Calculated properties

compound & case & theory & remark & result \\
\hline
a-InGaZnO (In:Ga:Zn = 1:3:2) & Ga atom (bonded to 4 O; 2.91 Å from the defect) at an O vacancy holding one H (charge -1; as H on metal; the missing O was bonded to 1 In, 1 Ga and 2 Zn; nearest metals Ga at 1.5 Å, Zn at 1.9 Å, Zn at 2.6 Å, In at 2.7 Å and Ga at 3.6 Å) & LAK on r2SCAN geometries & such values missed their lab check; a learned potential made the glass; it may ionize in a larger cell; metals trap two of the electrons, and in HSE06 such forms are almost never as stable as charge +1 & ⁷¹Ga QCC (C_Q) 15.2 MHz \\
isolated neutral Ti–Lu atom pair & minimum-energy electronic state among those found & scalar-relativistic r2SCAN & - & highest occupied orbital eigenvalue εH at 0.3 Å -5.40 eV; highest occupied orbital eigenvalue εH at 0.35 Å -5.34 eV; highest occupied orbital eigenvalue εH at 0.4 Å -4.94 eV; highest occupied orbital eigenvalue εH at 0.45 Å -4.91 eV; highest occupied orbital eigenvalue εH at 0.5 Å -4.88 eV; highest occupied orbital eigenvalue εH at 0.6 Å -4.66 eV \\